Simulation summary

Ge(111), with one H on each top Ge atom, after replacing 7.2 H per nm² by F, reaction H(surface) + 1/2 F2(g) → F(surface) + 1/2 H2(g), 1.25 nm² cell / r²SCAN+rVV10 (remark: this method missed its lab check on metals) / coverage-averaged reaction energy, 0 → this coverage -3.10 eV